Simulation summary

| Compound | Symmetry | Theory | Volume per atom [Å³ per atom] |
|---|---|---|---|
| tetragonal Ti2FeCoIr2Al2 | P-4m2 | DFT-r2SCAN | 13 |
| hexagonal Mg14NiBi | P-6m2 | DFT-r2SCAN | 22 |
| monoclinic KCe2PaO6(O2) | P2/m | DFT-r2SCAN | 14 |
| orthorhombic K2Li14Pb3O14 | Immm | DFT-r2SCAN | 11 |